InB5N3P3 (P3m1) was studied in LDA, where its average volume per atom equals 9.9 Å³/atom.
Within PBEsol, AlTaO4 (C2/m) (remark: doubtful) is found to have an electron effective mass of 1.20 mₑ.
A nanosheet of ordered Sn₀.₅Ge₀.₅Se₀.₅Te₀.₅ (uniaxial strain of +1.6% in the sheet plane, transverse to the shortest primitive vector) was studied in LDA, where its calculated direct band gap equals 0.756 eV.
Within LDA, 1T-HfSe2 (P-3m1) (+1% biaxial strain in the (0001) plane) is found to have an average volume per atom of 23.7 Å³/atom.